Within PBE+D3(BJ), Mo4Se7S in R3m is found to have a ΔE_mix vs. R3m MoS2 and R3m MoSe2 of 0.824 meV atom⁻¹.

Mo2S3Se in Cm was studied in GFN1-xTB (tight binding) (remark: doubtful: it relaxed to a cell whose proportions differ from the given one's by over 8%), where its ΔE_mix vs. R3m MoS2 and R3m MoSe2 equals -16.35 meV atom⁻¹.